Calculated properties

compound	space group	case	theory	remark	principal ²⁹Si hyperfine value (smallest in size) [MHz]	principal ²⁹Si hyperfine value (middle in size) [MHz]	principal ²⁹Si hyperfine value (largest in size) [MHz]
diamond cubic elemental silicon	Fd-3m	Al_Si–Fe_i complex, charge +1, spin 2, about Cs symmetry, nucleus: Si with 3 Si at 2.35 to 2.40 Å, 1 Al at 2.51 Å and 1 Fe at 2.61 Å, 2.61 Å from the atom with the most spin, mean of 2 alike	DFT-HSE06	the isotropic part lacks core polarization	-6.80	-7.67	-17.2
α-quartz silicon(IV) oxide	P3_221	point defect Si_i, charge +1, spin 1/2, about C1 symmetry, nucleus: Si with 3 O at 1.59 to 1.62 Å and 1 Si at 2.30 Å, 2.3 Å from the atom with the most spin	DFT-HSE06	the state is in doubt; the isotropic part lacks core polarization	-254	-255	-304
beta-Si3N4	P63/m	interstitial Ta, charge +3, spin 1, about S6 symmetry, nucleus: Si with 4 N at 1.69 to 1.78 Å, 2.86 Å from the atom with the most spin, mean of 6 alike	DFT-HSE06	the isotropic part lacks core polarization	-3.35	-3.65	-4.83
4H-carborundum	P6_3mc	point defect C_i, 4H polytype, charge 0, spin 1, about Cs symmetry, nucleus: Si with 4 C at 1.85 to 1.89 Å, 5.33 Å from the atom with the most spin, mean of 4 alike	DFT-HSE06	the isotropic part lacks core polarization	-13.2	-13.3	-16.0